Simulation summary

When a free-standing 0.74 nm diameter [10-10] nanowire of Cu2Al3 (P-3m1) (21 atoms per repeat, as Al13Cu8) is calculated with DFT-r2SCAN (remark: partly reconstructed from the ideal cut), the Fermi-level DOS per atom is 0.360 states/(eV atom).
We ran r2SCAN on PBEsol geometries on rhenium atoms randomly occupying molybdenum lattice sites in Mo (Im-3m, cubic) (c = 25.0/100 per lattice site) and found that its Fermi-level DOS per atom is 0.79 states/(eV atom).
When an unsupported (001) film with a thickness of 0.71 nm, made of Ru2Al3 (I4/mmm, tetragonal) (5 atomic layers, Al termination top and bottom, bulk-truncated d12(Al–Ru) = 1.26 Å) is calculated with DFT-r2SCAN, the Fermi-level DOS per atom is 0.185 states/(eV atom).
When an unsupported (111) film with a thickness of 0.74 nm, made of Mo3Si (Pm-3n, cubic) (11-layer slab, Si-terminated on both sides) is calculated with PBEsol on rescaled r2SCAN geometries, the Fermi-level DOS per atom is 0.836 states/(eV atom).
We ran DFT-PBEsol on an unsupported (100) film with a thickness of 0.52 nm, made of Ni (Fm-3m, cubic) (number of atomic layers N = 3) and found that its Fermi-level DOS per atom is 1.67 states/(eV atom).
We ran PBEsol on rescaled r2SCAN geometries on a freestanding 1-nm-diameter nanowire oriented along the [0001] direction of TaSi2 (P6222, hexagonal) (36 atoms/cell, cell formula Ta12Si24) (remark: partly reconstructed from the ideal cut) and found that its Fermi-level DOS per atom is 0.285 states/(eV atom).
When Ti48B12N40 in the amorphous state (rapidly cooled from the liquid state) is calculated with r2SCAN on PBEsol geometries (remark: some light atoms bonded to each other; a learned potential made the glass), the g(EF) is 0.40 states/(eV atom).
We ran DFT-r2SCAN on a free-standing 0.7 nm thick (001) film of Pt2Si (I4/mmm) (5 atomic layers, both faces Si-terminated) and found that its Fermi-level DOS per atom is 0.380 states/(eV atom).
When a free-standing 1.19 nm thick (111) film of Ag (Fm-3m) (5 atomic layers, with 6.9 N atoms/nm² adsorbed in an ordered layer on the top face) is calculated with DFT-r2SCAN (remark: magnetic here, unlike the bulk, perhaps spuriously; functionals differ widely on its moments; the adsorbed layer is unstable against desorbing as molecules), the density of states at the Fermi energy per conductor atom is 0.321 states/(eV atom).
When Ta24Ti36N40 in the amorphous state (rapidly cooled from the liquid state) is calculated with r2SCAN on PBEsol geometries (remark: a learned potential made the glass), the g(EF) is 0.46 states/(eV atom).
When Ru48Ta12C40 in the amorphous state (rapidly cooled from the liquid state) is calculated with LDA on PBEsol geometries (remark: some light atoms bonded to each other; a learned potential made the glass), the g(EF) is 0.56 states/(eV atom).
When an unsupported (001) film with a thickness of 2.98 nm, made of TiSi2 (Fddd, orthorhombic) (a < b < c setting, 14 atomic planes, ordered F adatoms on the top face, coverage 5.1 nm⁻²) is calculated with DFT-r2SCAN, the density of states at the Fermi energy per conductor atom is 0.371 states/(eV atom).
When amorphous Ti36Al24C40 (melt-quenched) is calculated with r2SCAN on PBEsol geometries (remark: some light atoms bonded to each other; not fully relaxed; a learned potential made the glass), the g(EF) is 0.37 states/(eV atom).
We ran r2SCAN on PBEsol geometries on nickel atoms randomly occupying ruthenium lattice sites in Ru (P63/mmc, hexagonal) (c = 3.1/100 per lattice site) and found that its Fermi-level DOS per atom is 0.85 states/(eV atom).
We ran DFT-r2SCAN on a free-standing 1.11 nm thick (001) film of Al3Hf (I4/mmm) (D022 structure, 5 atomic layers, both faces Al-terminated) and found that its Fermi-level DOS per atom is 0.348 states/(eV atom).
When a free-standing 1.19 nm thick (110) film of ScAl (Pm-3m) (5 atomic layers) is calculated with DFT-r2SCAN, the Fermi-level DOS per atom is 0.519 states/(eV atom).